Computed values

Compound  Space group  System  Functional  Remark  Result
TiMnO<sub>4</sub>  P2/c  (001) face, 9.7 Å slab  DFT (LDA)  not the ground state  conduction band minimum below the vacuum level 6.16 eV
Hf<sub>3</sub>Mn<sub>2</sub>Pd  P4/mmm  -  hybrid DFT (HSE06)  -  average DOS within approximately ±0.2 eV of the Fermi level 0.168 states/eV per atom
MgCd<sub>2</sub>Zn<sub>5</sub>O<sub>8</sub>  Pm  neutral antisite cadmium on the zinc sublattice (CdZn) (site 5 of 5), supercell of 32 atoms  hybrid DFT (HSE06)  -  calculated widest DOS gap near the Fermi level E<sub>F</sub> 1.762 eV; calculated electronic gap between occupied and empty levels 1.762 eV
AlSnS2  I4/mcm  -  r2SCAN+SOC  -  ΔH<sub>f</sub> -0.81 eV/atom